DFT results

Compound & Space group & Case & Theory & Remark & Smallest-magnitude principal value of the ¹³C hyperfine tensor [MHz] & Middle principal component of the carbon-13 HFC tensor (ordered by magnitude) [MHz] & Largest-magnitude principal component of the carbon-13 HFC tensor [MHz] & Core spin-polarisation contribution to the ¹³C Fermi contact term [MHz] \\
\hline
4H-SiC & P63mc & Be on Si's site next to interstitial H, 4H polytype, charge 0, spin 1/2, on the quasi-cubic site of Si, about C1 symmetry, nucleus: C with 1 Be at 1.78 Å and 3 Si at 1.85 to 1.87 Å, 3.14 Å from the atom with the most spin & HSE06 & - & 0.08 & -0.20 & 37.9 & -14.4 \\
C & Fd-3m & Hg on C's site, charge -1, spin 1/2, about C3v symmetry, nucleus: C with 4 C at 1.54 to 1.57 Å, 4.7 Å from the atom with the most spin, mean of 3 alike & HSE06 & - & 7.05 & 7.19 & 9.02 & -0.37 \\
h-BN & P6$_{3}$/mmc & defect pair of substitutional carbon on the boron site and a hydrogen interstitial defect (C$_\text{B}$–H$_\text{i}$), at the measured lattice, charge +1, spin 1/2, about C3v symmetry, nucleus: C with 1 H at 1.20 Å and 3 N at 1.43 Å, part of the defect, 1.2 Å from the atom with the most spin & HSE06 & this charge is never the stable one & -20.0 & -20.0 & 25.2 & -12.9 \\
low quartz (SiO$_{2}$) & - & defect pair of substitutional carbon on the silicon site and substitutional zirconium on the silicon site (C$_\text{Si}$–Zr$_\text{Si}$), charge -1, spin 1/2, about C1 symmetry, nucleus: C with 3 O at 1.31 to 1.38 Å, part of the defect and with the most spin & HSE06 & a lower, rearranged state exists & 358 & 358 & 566 & -71.0 \\